Calculated properties

formula; symmetry; case; functional; result; observed
Sc2AsTe; R-3m; tellurium-site selenium, 1/7 substitution; r2SCAN meta-GGA; "lattice constant a 3.967 Å; lattice constant c 19.89 Å; mean distance from the doped site to its 6 nearest neighbours 2.876 Å; change in volume per atom -1.443 %"; -
chalcopyrite cadmium tin diarsenide; I-42d; -; r2SCAN meta-GGA; "lattice constant a 6.154 Å; lattice constant c 12.01 Å"; a = 6.084, c = 11.916 Å (chalcopyrite)